Simulation summary

- triclinic Nb₄VO₁₂ (space group P1): r2SCAN+U shear modulus 57 GPa, Young's modulus E 142 GPa
- cubic Ba₃OTe (space group Pm3̄m): r2SCAN+rVV10 shear modulus 23 GPa, Young's modulus E 58 GPa
- monoclinic LaBiS₃ (space group P2₁/m): r2SCAN+rVV10 shear modulus 27 GPa, Young's modulus E 70 GPa
- orthorhombic TiFeAs (space group Pnma): r2SCAN meta-GGA shear modulus 79 GPa, Young's modulus E 200 GPa